monteponite (CdO), Br on the O site, 1 in 16 | GGA-PBEsol | substitution energy E_sub: 2.48 eV
SnAuSb (space group P2_13), Se on the Sb site, 1 in 8 | r²SCAN | substitution energy E_sub: -0.36 eV
Pd5YMg2 (space group I4/mmm), Zn on the Mg site, 1 in 8 | GGA-PBEsol | substitution energy E_sub: 0.13 eV
Zr2SbP (space group P63/mmc), Sc substituting for Zr, 1 in 16 | PET-OMat-S (machine-learned potential) | substitution energy E_sub: -0.17 eV